We ran G0W0@r²SCAN + r²SCAN+rVV10 relaxation energies on N in an interstitial position (N_i) in 2H-MoTe2 (remark: not converged with the cell's size; a lower state may be missing; not checked against measurements) and found that its transition level above valence band (0/-1) is 0.82 eV.

When an extra B atom in amorphous TiSi (mean over cells, without zero-point energy) is calculated with RPBE on rescaled r²SCAN geometries (remark: not checked against measurements; the chain of hops may not join up in DFT; for H in metallic glasses such barriers are mostly above the measured ones; a learned potential made the glass), the activation energy of permeation (per atom, from α-rhombohedral B) is 1.29 eV and the activation energy of diffusion is 1.94 eV.

We ran DD-r²SCAN on a vacancy of Hf next to interstitial H in monoclinic HfO2 in P21/c (net spin 0 μB at charge +1 and 1 μB at charge 0, in a metastable form at charge 0) and found that its mass-weighted displacement ΔQ between the charge states (+1/0) is 5.33 amu^½ Å and its largest displacement of an atom between the charge states (+1/0) is 0.76 Å.

When the reaction WOF4(g) + 2 HCHO(g) → W(s) + CO2(g) + CO(g) + 4 HF(g) is calculated with ωB97M-V with measured sublimation enthalpies (remark: this method missed its lab check), the reaction enthalpy at 298 K is 0.85 eV.

When an O atom (bonded to 1 In, 1 Ga and 1 Zn; 3.83 Å from the defect) at an O vacancy (charge +2; the missing O was bonded to 2 Ga and 2 Zn; nearest metals Ga at 2.0 Å, Zn at 2.4 Å, Ga at 2.8 Å, Zn at 2.9 Å and Zn at 3.3 Å) in amorphous indium gallium zinc oxide with an atomic ratio of In:Ga:Zn = 1:4:1 is calculated with HSE06 on r²SCAN geometries (remark: such values missed their lab check; a learned potential made the glass), the quadrupole coupling C_Q of ¹⁷O is 6.61 MHz.

When the band of the C-C stretch of CH bonded to two C and Ru (mixed with the bend of CH bonded to two C and Ru; the higher in wavenumber of 2 such; one mode per cell) at the reacting site before the step C5H5* + H* → CpH (earlier: CpH dissociates at a bond to H) on bare Ru(0001) (1.0 nm² cell) is calculated with rev-vdW-DF2 (remark: not checked against measurements), the infrared intensity (per cell, field normal to the surface) is 0.0 km/mol.

When the ligand transfer F* + Al(C2H5)3 → C2H5* + AlF(C2H5)2, which hands C2H5 to a top Si atom (originally bonded to 3 O and 1 F) on F-covered α-cristobalite SiO2(101), 4.9 F per nm² (1.63 nm² slab cell) is calculated with r²SCAN+rVV10, the zero-point correction to the activation barrier (from the adsorbed state) is 0.02 eV, the zero-point correction to the transition-state energy (relative to the separated reactants) is 0.05 eV, the zero-point correction to the adsorption energy before reaction is 0.03 eV and the zero-point correction to the reaction energy (from the separated reactants to the separated products) is 0.03 eV.

When the gas-phase conversion of Hf(N(CH3)2)4 to Hf(N(CH3)2)3(SiHCl2) by SiH2Cl2 with elimination of HN(CH3)2 is calculated with ωB97X-D3(BJ), the Hf-Si distance (new bond in the first product) is 2.73 Å, the Hf-Si Mayer bond order (new bond in the first product) is 0.83, the Hirshfeld charge on the Hf in the first product is 0.59 e, the H-N distance (new bond in the second product) is 1.01 Å and the H-N Mayer bond order (new bond in the second product) is 0.98.

When an In atom (with a share of the trapped electrons; neighbours O at 2.07, 2.17, 2.21 and 2.59 Å; nearest metal In at 2.76 Å; 4.67 Å from the defect) at interstitial H (charge -1; as a hydroxyl; nearest metals Ga at 2.5 Å, In at 2.5 Å, In at 2.9 Å, In at 2.9 Å and Ga at 2.9 Å) in amorphous indium gallium oxide with an atomic In:Ga ratio of 2:1 is calculated with HSE06 ΔSCF on r²SCAN geometries (remark: not checked against measurements; a learned potential made the glass; metals trap two of the electrons, and in HSE06 such forms are almost never as stable as charge +1; includes a lasting rearrangement of the glass; without the cell's charged background, about 0.2 eV higher per unit of positive charge), the core-level In 3d binding-energy shift (relative to its element's mean in the defect-free film) is -0.42 eV.

When Sb diffusing by the vacancy mechanism in Ni2Si in Pnma (Sb_Ni + V_Ni start, lowest-energy pair with Sb on the Si site, axes b < a < c, rich limits from the elemental phases or spontaneous vacancy formation, competing phases ignored) is calculated with RPBE on r²SCAN geometries (remark: the same calculation in r2SCAN missed its lab check; an upper bound; diffusion in real samples may be far faster), the activation energy of diffusion with equilibrium vacancies (Ni-rich) is 1.79 eV and the activation energy of diffusion with equilibrium vacancies (Si-rich) is 1.01 eV.

We ran r²SCAN+rVV10 on the band of the antisymmetric Hf-N stretch of N bonded to two C and Hf (mixed with the rock of CH3 bonded to N; symmetric N-C stretch of CH3 bonded to N; 2 modes per cell) at the reacting site after the step Ge-H* + Hf(NMe2)4 → Ge-Hf(NMe2)3* + HNMe2 on H-terminated Ge(111) (one H per surface Ge atom) (1.2 nm² per periodic cell) (remark: not checked against measurements; the product may have lower forms) and found that its infrared intensity (per cell, field normal to the surface) is 0.1 km/mol.

When the reaction Co(acac)3* → Co(acac)2* + acac* on Co/Si-terminated CoSi2(110) (acac: acetylacetonate) is calculated with harmonic transition-state theory on optB88-vdW//rev-vdW-DF2 (remark: the same calculation in rev-vdW-DF2 missed its lab check on barriers; DFT didn't follow the whole path), the log10 of the forward rate constant in s⁻¹ (200 °C) is 7.5, the log10 of the forward rate constant in s⁻¹ (300 °C) is 8.7, the log10 of the forward rate constant in s⁻¹ (400 °C) is 9.6, the log10 of the backward rate constant in s⁻¹ (300 °C, per site at unit coverages) is -9.8 and the log10 of the reaction probability per collision from the gas (300 °C) is 0.0.

When an In atom (neighbours O at 2.06, 2.06 and 2.17 Å; H at 1.85 and 1.94 Å; nearest metal In at 3.25 Å; 1.75 Å from the defect) at an O vacancy holding two H (charge 0; as two H on metals; the missing O was bonded to 3 In; nearest metals In at 1.8 Å, In at 2.3 Å, In at 2.4 Å, In at 3.1 Å and In at 3.3 Å) in amorphous indium zinc oxide with an atomic In:Zn ratio of 5:1 is calculated with LAK ΔSCF on r²SCAN geometries (remark: not checked against measurements; a learned potential made the glass), the core-level In 3d binding-energy shift (relative to its element's mean in the defect-free film) is 0.05 eV.

We ran DFT (r2SCAN) on an O atom (bonded to 1 Ga and 2 Zn at 1.80 to 1.95 Å) in amorphous indium gallium zinc oxide with an atomic ratio of In:Ga:Zn = 3:2:1 (quenched structure 8, no defects) (remark: such values missed their lab check; a learned potential made the glass) and found that its quadrupole coupling C_Q of ¹⁷O is 3.76 MHz and its field-gradient asymmetry η is 0.26.

We ran ωB97X-D3(BJ) on the gas-phase protolysis RuCp2 + CH3CH2OH → Ru(CH3CH2O)Cp + CpH and found that its activation entropy at 298 K and 1 bar (from separated reactants, singlet path) is -147.6 J/(mol K) and its zero-point contribution to the activation enthalpy (from separated reactants, singlet path) is -11.9 kJ/mol.

When MoBr4(a) → MoBr3(a) + Br(a) on the Mo(110) surface with a preadsorbed aluminum density of 14.3 atoms/nm² (slab cell with a surface area of 1.12 nm²) is calculated with RPBE//rev-vdW-DF2 (remark: it may split as it lands), the activation barrier from the adsorbed reactant is 0.13 eV.

When NH2NH adsorbed on Ir(100) is calculated with RPBE//rev-vdW-DF2 (remark: the same calculation in rev-vdW-DF2 missed its lab check), the formation energy (against NH3(g) and H2(g)) is 1.23 eV.

When arsenic on the indium sublattice at the P-core 90° Shockley partial dislocation in InP in F-43m (Burgers vector 1/6⟨112⟩, line along ⟨110⟩, glide plane (111), core structure: glide set, with the double-period reconstruction, one defect per 16.7 Å of line) is calculated with DFT (r2SCAN), the distance from As to its nearest atom (in the bulk, charge +1) is 2.47 Å, the Löwdin charge of As (in the bulk, charge +1) is 0.35 e and the Hirshfeld moment of As (in the bulk, charge +1) is 0.09 μB.

We ran hybrid DFT (HSE06) on Zr on Zn's site in MgZn3Se4 in P-43m (an ordered alloy) (remark: less sure for a partly filled d or f shell; the host's gap may be too narrow) and found that its transition level above valence band (+2/+1) is 1.41 eV, its transition level below conduction band (+2/+1) is 1.23 eV, its transition level above valence band (+1/0) is 2.45 eV and its transition level below conduction band (+1/0) is 0.19 eV.

We ran TASK on r²SCAN+rVV10 geometries on a short-circuited TiC(111)/HfO2(001)/TiC(111) capacitor with a polar Pca2_1 film and C-terminated electrodes (8 cation planes thick, rock-salt TiC strained to fit the film, single domain, polarization counted from cubic fluorite) (remark: the same calculation in r2SCAN+rVV10 missed its lab check; an electrode reconstructed; an interface reacted; includes any change in the interface's bonding) and found that its change in the electron barrier on polarization switching (pointing away from the electrode minus toward it) is -1.28 eV.

When an O atom (bonded to 2 Ga; 3.35 Å from the defect) at an O vacancy with one H 4.3 Å away (charge +1; as H on metal; the missing O was bonded to 3 Ga and 1 Zn; the metals nearest to the vacant site are Ga at 2.1 Å, Zn at 2.2 Å, Ga at 2.4 Å, Ga at 2.5 Å and Ga at 3.1 Å) in underdense amorphous InGaZnO4 of density 5.53 g/cm³ is calculated with HSE06 on r²SCAN geometries (remark: such values missed their lab check; a learned potential made the glass; the structure isn't a minimum in HSE06), the quadrupole coupling C_Q of ¹⁷O is 5.25 MHz.

We ran hybrid DFT (HSE06) on vanadium (V, which isn't a vacancy) on Si's site in 3C-SiC in F-43m (net spin 1 μB at charge 0 and 2 μB at charge -1) (remark: such barriers missed their lab check, and real ones can be far lower) and found that its classical capture barrier from the configuration-coordinate curves (electron capture at charge 0) is 0.03 eV, its Marcus capture barrier (electron capture at charge 0) is 0.03 eV and its Marcus capture barrier (hole capture at charge -1) is 1.98 eV.

When a short-circuited RuO2(100)/Hf0.5Zr0.5O2(001)/RuO2(100) capacitor with a polar Pca2_1 film and O-terminated electrodes (8 cation planes thick, ordered alloy, rutile RuO2 strained to fit the film, abrupt single-domain model, polarization counted from cubic fluorite, with 1/2 O removed and 1/2 N added for each outermost cation at its top interface, polarized away from the top interface) is calculated with r²SCAN+rVV10 (remark: not checked against measurements; an electrode reconstructed; sensitive to spin), the out-of-plane electric field in the film (negative if it opposes the polarization) is -5.6 MV/cm.

We ran ωB97M-V/SMD//B3LYP-D4 on aqueous H2O2 with HF oxidizing the Ge-Ge bond of the germanium model cluster GeH(GeH3)2-GeH3 (extra explicit H2O: 3, etchant: 1 M and preassociated, oxidation: single-step) (remark: this method missed its lab check; probably too high, as this functional overestimates saddles with a long O-O bond) and found that its electronic energy of the transition state relative to the separated reactants (2 Ge-O bonds form, Ge-Ge breaks, O-O breaks and H transfer) is 121.1 kJ/mol.

When S_i at the core of the undissociated screw dislocation in Si in Fd-3m (Burgers vector 1/2⟨110⟩, line along ⟨110⟩, core structure: glide set, reconstructed with a double period, one defect per 15.4 Å of line) is calculated with HSE06 on r²SCAN geometries (remark: not checked against measurements), the most stable charge state (at the core, Fermi level at mid-gap) is 0.00 e and the most stable charge state (in the bulk, Fermi level at mid-gap) is 0.00 e.

We ran DFT (r2SCAN) on Cu3Sn in Pmmn (D0a, b < c < a, (010)[001] shear, other stress components relaxed) and found that its distance between the Cu-Cu neighbours that the load stretches most (at 12.2% shear strain) is 2.912 Å, its distance between the Cu-Cu neighbours that the load stretches most (at 13.1% shear strain) is 2.952 Å and its distance between the Cu-Cu neighbours that the load stretches most (at 14% shear strain) is 2.994 Å.

We ran binary-encounter-Bethe (BEB) theory on G0W0 levels//ωB97X-D3(BJ) on gaseous Te(SiMe3)2 (name: bis(trimethylsilyl)tellurium) (remark: not checked against measurements) and found that its electron energy at the peak of the ionization cross section is 63 eV.

When an O atom (bonded to 3 In; 3.59 Å from the defect) at an O vacancy holding one H (charge +1; as H on metal; the missing O was bonded to 2 In, 1 Ga and 1 Zn; nearest metals Ga at 1.8 Å, Zn at 2.3 Å, In at 2.6 Å, In at 2.9 Å and In at 3.1 Å) in amorphous indium gallium zinc oxide with an atomic ratio of In:Ga:Zn = 3:1:1 is calculated with DFT (r2SCAN) (remark: not checked against measurements; a learned potential made the glass; without the cell's charged background, about 0.2 eV higher per unit of positive charge; with the core hole its sign may differ), the initial-state O 1s binding-energy shift (relative to its element's mean in the defect-free film) is 0.00 eV and the initial-state O 1s binding-energy shift (relative to the same atom without the defect) is 0.13 eV.

We ran r²SCAN ΔSCF on a Ga atom (with a share of the trapped electrons; neighbours O at 1.95, 1.97 and 1.98 Å; nearest metal Ga at 2.47 Å; 2.58 Å from the defect) at interstitial H (charge -1; as a hydroxyl; nearest metals Ga at 2.4 Å, Ga at 2.4 Å, Ga at 2.6 Å, Ga at 2.6 Å and Ga at 2.6 Å) in Ga2O3 in the amorphous state (remark: not checked against measurements; a learned potential made the glass; metals trap two of the electrons; includes a lasting rearrangement of the glass; without the cell's charged background, about 0.2 eV higher per unit of positive charge) and found that its core-level Ga 2p binding-energy shift (relative to its element's mean in the defect-free film) is -0.44 eV.

When (Sr, Nb) co-doped monoclinic ZrO2 (P21/c) with 6.25% Sr and 12.5% Nb on the cation sites (cell and ions relaxed to zero stress, single Zr26Nb4Sr2O64 SQS cell) is calculated with hybrid DFT (HSE06) (remark: not checked against measurements), the mean optical permittivity is 4.59.

We ran rev-vdW-DF2 + harmonic transition-state theory on C migration toward the Al/Ru-terminated (110) face of RuAl from just beneath it (absorbed C (up to 2.15 Å deep) to adsorbed, each in its lowest-energy site, 1.3 atoms/nm²) (remark: not checked against measurements) and found that its log10 of the rate constant in s⁻¹ (200 °C) is 7.2, its log10 of the rate constant in s⁻¹ (300 °C) is 8.2 and its log10 of the rate constant in s⁻¹ (400 °C) is 9.0.

We ran PBEsol ΔSCF on HSE06 geometries on an N atom (bonded to 1 H at 1.01 Å and 2 Si at 1.70 to 1.74 Å; 5.1 Å from the defect's centre; 2.9 Å into the amorphous Si3N4 from the other interface) at an N vacancy (charge -3; 5.8 Å into the amorphous Si3N4 from the interface) in a stack of SiO2/Si3N4 (remark: atoms' shifts narrowly missed their lab check; one small model of the interface; atoms move off their sites; a lower structure may be missing) and found that its core-level N 1s binding-energy shift (relative to the mean line inside the amorphous Si3N4 without the defect) is -0.33 eV, its initial-state part of the N 1s shift (relative to the mean line inside the amorphous Si3N4 without the defect) is -0.72 eV and its final-state (screening) part of the N 1s shift (relative to the mean line inside the amorphous Si3N4 without the defect) is 0.39 eV.